First-principles data

| compound | system | functional | remark | conduction band minimum below the vacuum level [eV] |
|---|---|---|---|---|
| PbSn3O4 | freestanding sheet, +1.2% uniaxial strain along a shortest lattice vector | DFT-LDA | doubtful | 2.50 |
| CdHgBr4 | sheet, +3.2% uniaxial strain in its plane, at right angles to a shortest lattice vector, other dimensions held | r2SCAN meta-GGA | - | 4.88 |
| SnGeS2 | sheet, +1.5% uniaxial strain in its plane, at right angles to a shortest lattice vector | HSE06@PBE | - | 3.67 |
| Pt3TeS2Se3 | sheet, +1% biaxial strain in its plane | PBE0@PBE | - | 3.95 |
| GaSe | freestanding sheet, -1.5% uniaxial strain in its plane, at right angles to a shortest lattice vector | HSE06@PBE | - | 3.60 |
| GeBi2Te4 | freestanding sheet, +1% uniaxial strain in its plane, at right angles to a shortest lattice vector, other dimensions held | GGA-PBE | doubtful | 4.38 |
| GeYSbSe4 | freestanding sheet | GGA-PBEsol | - | 4.65 |
| GeS | sheet, +1.2% uniaxial strain in its plane, at right angles to a shortest lattice vector | GGA-PBE | - | 3.27 |
| Ge2SeTe | freestanding sheet, +2% uniaxial strain in its plane, at right angles to a shortest lattice vector | rev-vdW-DF2 | - | 3.95 |
| TiSn3S7Se | freestanding sheet | HSE03 | - | 5.87 |
| WTe2 | freestanding sheet, +0.75% biaxial strain in its plane | DFT-LDA | - | 3.86 |
| Hf2ZrS3Se3 | freestanding sheet, +2% uniaxial strain along a shortest lattice vector, other dimensions held | GGA-PBEsol | - | 5.13 |
| TiS2 | freestanding sheet | r2SCAN meta-GGA | - | 5.77 |
| Sn3ZnO4 | freestanding sheet, +3% biaxial strain in its plane | HSE06@PBE | doubtful | 2.50 |
| In2BiSbSe3Te3 | freestanding sheet | DFT-LDA | doubtful | 5.32 |
| SnSe2 | sheet, on the lattice of SnS2 | GGA-PBE | - | 5.23 |